When the Ti-C pair (Ti on Ru's site and interstitial C) in ruthenium (Ru) (P63/mmc) (separated by 3.34 Å, 3 host atoms adjacent to both, 6 Ru around C, 96-site supercell) is calculated with r²SCAN, the minimum C-Ru distance is 1.99 Å.